Simulation summary

LAK run on interstitial fluorine in a monoclinic HfO2(010) stack between TiN(001) electrodes, enriched by 7.5 O per nm², N = 9.4×10¹³ cm⁻², inside the electrode at 2.4 Å from interface 1 (remark: one site in one model; the defect moves or rebonds away from this site) finished: net atomic charge of F from Bader analysis = -0.88 e
r²SCAN run on Sb at the coincidence interface of Cu(111) with N-terminated TiN(111), one solute atom per 0.66 nm², matched at 4:3 surface cells, rotated by 30°, TiN strained by -2.4% and -2.4% (remark: not checked against measurements; an idealized interface, with no sites tried inside the TiN) finished: E_seg at the most favorable segregation site, relative to a substitutional site in bulk Cu (negative if bound) = 0.15 eV